{"compound": "Zr2MoCu", "space_group": "Fm-3m", "method": "DFT (PBEsol)", "remark": "without LO-TO splitting", "top zone-centre optical mode [cm⁻¹]": 198}
{"compound": "AuPS₂", "space_group": "Cm", "method": "rVV10", "remark": "without LO-TO splitting", "top zone-centre optical mode [cm⁻¹]": 624}
{"compound": "L10 CoPd", "method": "EAM (force field)", "remark": "without LO-TO splitting", "top zone-centre optical mode [cm⁻¹]": 259}
{"compound": "ordered Mg₀.₅Hg₀.₅S", "space_group": "Pmn2₁", "method": "SevenNet-l3i5 (machine-learned potential)", "remark": "without LO-TO splitting", "top zone-centre optical mode [cm⁻¹]": 316}
{"compound": "RbTlPdF₃Br", "space_group": "Pm", "system": "+2% biaxial strain in (001), no Poisson relaxation", "method": "DFT (PBEsol)", "remark": "without LO-TO splitting", "top zone-centre optical mode [cm⁻¹]": 500}
{"compound": "KNO₂", "space_group": "Cm", "method": "r2SCAN meta-GGA", "remark": "without LO-TO splitting", "top zone-centre optical mode [cm⁻¹]": 1357}
{"compound": "ordered Sr₀.₂Ca₀.₈O", "space_group": "C2/m", "system": "+1.6% biaxial strain in (001), no Poisson relaxation", "method": "DFT (PBEsol)", "remark": "without LO-TO splitting", "top zone-centre optical mode [cm⁻¹]": 456}
{"compound": "ZrIn₆", "space_group": "Fm3̄m", "method": "HSE06 hybrid DFT", "remark": "without LO-TO splitting", "top zone-centre optical mode [cm⁻¹]": 181}